At the DFT (LDA) level, orthorhombic Al4CO4 [No. 36] ([010]–[100] shear strain: +4.5%) (remark: doubtful) shows a hole mass (harmonic mean over directions) of 4.803 m_e.
According to DFT-PBEsol, PbCdS2 [P3m1] (at 2 GPa) (remark: doubtful) has a hole mass (harmonic mean over directions) of 0.619 m_e.
At the DFT-PBEsol level, cubic Ca3WO6 [No. 225] (under 3 GPa) (remark: doubtful) shows a hole mass (harmonic mean over directions) of 1.462 m_e.
At the DFT-r2SCAN level, MgCdZn4Se6 [P3m1] shows a hole mass (harmonic mean over directions) of 0.444 m_e.